At the r2SCAN level, PuCdF5 (C2/c, monoclinic) shows a net spin moment of 0.71 μ_B/atom.